First-principles data

1. O4 Ru1 V1 in P2₁/c, on the lattice of RuNbO4: DFT-PBEsol net magnetic moment μ 0.15 μB/atom